diamond cubic Si (space group Fd-3m), N on Si's site next to Zn on Si's site, charge 0, spin 1/2, about Cs symmetry, nucleus: Si with 3 Si at 2.32 to 2.36 Å and 1 Zn at 2.48 Å, with the most spin, mean of 2 alike | DD-PBE0 on HSE06 geometries (remark: the isotropic part lacks core polarization) | ²⁹Si a_iso -62.4 MHz | anisotropic HF interaction constant b for ²⁹Si (defined by A∥ = a + 2b) -19.2 MHz